Simulation summary

compound, space group, system, theory, remark, E_surf [J m⁻²]
orthorhombic MnSc2Se2S2, "Imma, #74", (011) face, r2SCAN, -, 0.7
orthorhombic Ca2PF, "Pmmn, #59", (112) face, r2SCAN, -, 0.7
trigonal Ba2LaFe3O9, "P-3m1, #164", (10-10) face, r2SCAN, may be polar, 1.1
BaCaCoN2, P4/nmm, (001) surface, r2SCAN, -, 0.3
cubic Ca3BiP, "Pm-3m, #221", (110) face, r2SCAN+rVV10, -, 0.5
monoclinic ZnZr6N3, "P2_1/m, #11", (30-1) face, r2SCAN, -, 1.7
tetragonal niobium arsenide, "I4_1md, #109", (103) face, r2SCAN, -, 2.0
thortveitite-type scandium disilicate, -, (110) face, r2SCAN, -, 1.0
trigonal TiVGaN, "P-3m1, #164", (10-10) face, r2SCAN, -, 1.7
Zr3GaO, Cmcm, (131) surface, r2SCAN, -, 1.8
dolomite-type barium titanium borate, "R-3, #148", (10-14) face, r2SCAN, -, 0.6
orthorhombic TbRhO3, "Pnma, #62", (110) face, r2SCAN+U, -, 2.0
zirconium tin carbide MAX phase, -, (0001) face, r2SCAN, -, 1.9
orthorhombic MnPd5, "Cmmm, #65", (151) face, r2SCAN, -, 1.7
trigonal CoAs2O6, "P-31m, #162", (10-12) face, r2SCAN, -, 0.8
hexagonal LaNi4Ga, "P-6m2, #187", "(10-10) face, spin-paired calculation", r2SCAN, -, 1.6